{"formula": "AgNiO3", "sg": "R-3", "case": "(11-23)-oriented surface", "xc": "r2SCAN", "work function [eV]": 6.08}
{"formula": "Cr4Pd", "sg": "I4/mmm", "case": "(101)-oriented surface", "xc": "r2SCAN+rVV10", "work function [eV]": 3.88}
{"formula": "TaOs8C", "sg": "Cmcm", "case": "(001) surface", "xc": "r2SCAN", "work function [eV]": 5.08}
{"formula": "manganese disulfide", "sg": "I-42d", "case": "(103)-oriented surface", "xc": "r2SCAN+rVV10", "work function [eV]": 5.83}
{"formula": "Nb4BeSi", "sg": "P4/mcc", "case": "(211) surface", "xc": "r2SCAN", "work function [eV]": 4.22}
{"formula": "Er3Ge4Ni4", "sg": "Immm", "case": "(015)-oriented surface, non-spin-polarized", "xc": "r2SCAN", "work function [eV]": 3.92}
{"formula": "TaPtCu", "sg": "Pnma", "case": "(001) surface", "xc": "r2SCAN", "work function [eV]": 3.93}
{"formula": "Co9Si", "sg": "R-3m", "case": "(11-20) surface", "xc": "r2SCAN", "work function [eV]": 4.91}
{"formula": "FeGe3Ni2", "sg": "Pnma", "case": "(111)-oriented surface", "xc": "r2SCAN", "work function [eV]": 4.63}
{"formula": "KTe2Ti", "sg": "R-3m", "case": "(11-20)-oriented surface", "xc": "r2SCAN+rVV10", "work function [eV]": 3.48}
{"formula": "Bi2Ca3O", "sg": "Cmcm", "case": "(130)-oriented surface", "xc": "r2SCAN+rVV10", "work function [eV]": 3.83}
{"formula": "MnNiSi2Ti2", "sg": "P2_1/m", "case": "(11-2)-oriented surface", "xc": "r2SCAN+rVV10", "work function [eV]": 4.41}
{"formula": "V3PdAu2", "sg": "C2/m", "case": "(31-1) surface", "xc": "r2SCAN", "work function [eV]": 3.91}
{"formula": "MgMo3N6V", "sg": "P-31m", "case": "(0001)-oriented surface", "xc": "r2SCAN", "work function [eV]": 3.12}
{"formula": "HfTi2O", "sg": "Cmmm", "case": "(021) surface", "xc": "r2SCAN", "work function [eV]": 3.79}
{"formula": "Co3Lu2Ru", "sg": "P6_3/mmc", "case": "(10-10)-oriented surface", "xc": "r2SCAN", "work function [eV]": 2.97}
{"formula": "MoNi", "sg": "P4/nmm", "case": "(001)-oriented surface, non-spin-polarized", "xc": "r2SCAN", "work function [eV]": 4.25}
{"formula": "ZrMn2Ir3", "sg": "P-3m1", "case": "(0001) surface", "xc": "r2SCAN", "work function [eV]": 4.02}
{"formula": "orthorhombic perovskite SRO", "case": "(121)-oriented surface", "xc": "r2SCAN", "work function [eV]": 4.39, "experiment": "SrRuO3 (Pnma): work function = 4.95 eV"}
{"formula": "InSnV6", "sg": "Pmma", "case": "(011)-oriented surface", "xc": "r2SCAN", "work function [eV]": 4.44}
{"formula": "BiO6Rh2", "sg": "Pnnm", "case": "(110)-oriented surface", "xc": "r2SCAN", "work function [eV]": 6.30}
{"formula": "CuFeGa", "sg": "P6_3/mmc", "case": "(21-30)-oriented surface", "xc": "r2SCAN", "work function [eV]": 4.74}
{"formula": "Bi3Fe", "sg": "Pnma", "case": "(001)-oriented surface", "xc": "r2SCAN+rVV10", "work function [eV]": 3.98}
{"formula": "LaCoSi2", "sg": "Cmcm", "case": "(111) surface", "xc": "r2SCAN", "work function [eV]": 3.71}